First-principles data

r²SCAN+SOC run on Y6NiBr10 in No. 2 (remark: The undoped crystal's own electrons and holes change the coefficient by 10 μV/K or more up to 10¹⁹ per cm³ at 600 K and up to 10²⁰ at 900 K, and the second set's often at heavier doping and lower temperature too. Those values, of which some even have their sign reversed, hang on the gap, and on giving electrons and holes the same relaxation time. r2SCAN usually makes a gap too narrow. HSE06 gives these bands a gap of 0.86 eV) finished: thermoelectric power of the undoped crystal at 300 K with density-of-states scattering = -697 μV K⁻¹, thermoelectric power of the undoped crystal at 600 K with density-of-states scattering = -380 μV K⁻¹, thermoelectric power of the undoped crystal at 900 K with density-of-states scattering = -289 μV K⁻¹
DFT-r2SCAN run on AgPtTeO6 in No. 15, T = 300 K finished: median heat-carrier speed in the least thermally conductive direction = 1.2 km/s, median relaxation time τ of the heat carriers in the most thermally resistive direction = 20 ps
r²SCAN+rVV10 run on ordered W0.5Mo0.5Se2 in No. 187 finished: slope of ω(P) for the highest-energy phonon = 1.9 cm-1/GPa, Grüneisen constant of the highest-frequency vibration = 0.21, minimum mode Grüneisen parameter for frequencies at or above 50 cm-1 = 0.21, bulk modulus (K) = 39 GPa
DFT-r2SCAN run on Ca3La3(BO3)5 in No. 186 finished: first moment of the normalized calcium partial phonon density of states = 244 cm⁻¹, first moment of the normalized lanthanum partial phonon density of states = 132 cm⁻¹, first moment of the normalized boron partial phonon density of states = 892 cm⁻¹, first moment of the normalized oxygen partial phonon density of states = 469 cm⁻¹
DFT-r2SCAN run on pseudowollastonite-type BaGeO3 in No. 15, T = 600 K finished: upper cut-off frequency enclosing 50% of the integrated spectral thermal conductivity κ(ω) = 41 cm⁻¹, upper cut-off frequency enclosing 90% of the integrated spectral thermal conductivity κ(ω) = 119 cm⁻¹
DFT-r2SCAN run on Na8SnP4 in No. 227 finished: per-axis rms displacement of Na atoms from equilibrium at 0 K = 0.076 Å, per-axis rms displacement of Sn atoms from equilibrium at 0 K = 0.040 Å, per-axis rms displacement of P atoms from equilibrium at 0 K = 0.057 Å
DFT-r2SCAN run on Sr4Nb2O9 in No. 176 finished: high-frequency dielectric constant = 3.55, ionic dielectric constant = 14.0, refractive index = 1.89, Δn = 0.105, reflectivity below the band gap = 0.094, electronic dipole polarizability = 25.8 Å³ per formula unit
DFT-r2SCAN run on Ca3ZnON2 in No. 123, T = 300 K finished: κ_L along a = 9.2 W m-1 K-1, lattice thermal conductivity κ_l in the b direction = 9.2 W m-1 K-1, c-axis lattice thermal conductivity = 9.6 W m-1 K-1
DFT-r2SCAN run on La3SbO7 in No. 63 finished: mean onsite force constant of the lanthanum atoms = 191 N/m, mean onsite force constant of the antimony atoms = 548 N/m, mean onsite force constant of the oxygen atoms = 162 N/m
r²SCAN and r²SCAN+rVV10 run on InSiS3 in No. 162 finished: static dielectric constant κ = 11
r²SCAN+SOC run on GeIr2Se5 in No. 10, electrons as charge carriers (remark: The undoped crystal's own electrons and holes change the coefficient by 10 μV/K or more up to 10¹⁸ per cm³ at 600 K and up to 10¹⁹ at 900 K, and the second set's often at heavier doping and lower temperature too. Those values hang on the gap, and on giving electrons and holes the same relaxation time. r2SCAN usually makes a gap too narrow. HSE06 gives these bands a gap of 1.30 eV) finished: Seebeck coefficient at 900 K and a carrier concentration of 1e+18 cm⁻³ = -277 μV K⁻¹, Seebeck coefficient at 900 K and a carrier concentration of 1e+19 cm⁻³ = -406 μV K⁻¹, Seebeck coefficient at 900 K and a carrier concentration of 1e+20 cm⁻³ = -247 μV K⁻¹, Seebeck coefficient at 900 K and a carrier concentration of 1e+21 cm⁻³ = -90 μV K⁻¹
DFT-r2SCAN run on BaGd2PtO5 in No. 127, T = 300 K finished: κ_L along a = 2.7 W m-1 K-1, lattice thermal conductivity κ_l in the b direction = 2.7 W m-1 K-1, c-axis lattice thermal conductivity = 3.7 W m-1 K-1